Q: What does r2SCAN+U+rVV10 give for MnAgNaBr4 (space group Imma)?
A: The magnetic moment per atom is 0.00 μB per atom.

Task: estimate the r2SCAN meta-GGA result for sternbergite (AgFe2S3) (space group Cmce).
Answer: magnetic moment per atom 0.00 μB per atom

Q: What does r2SCAN+U give for MnCa2SbO6 (space group P-1)?
A: The magnetic moment per atom is 0.40 μB per atom.

Q: What does r2SCAN+U give for Ca2CrO4Cl (space group Pbcm)?
A: The magnetic moment per atom is 0.12 μB per atom.

Q: What does r2SCAN meta-GGA give for TiZrGe (space group P4/nmm)?
A: The magnetic moment per atom is 0.00 μB per atom.

Task: estimate the r2SCAN meta-GGA result for PdLaCa2 (space group Pnma).
Answer: magnetic moment per atom 0.15 μB per atom

Task: estimate the r2SCAN+rVV10 result for RhTlCsCl6 (space group P312).
Answer: magnetic moment per atom 0.00 μB per atom

Task: estimate the r2SCAN+U result for CrIn3Li3Cl8 (space group C2/m).
Answer: magnetic moment per atom 0.27 μB per atom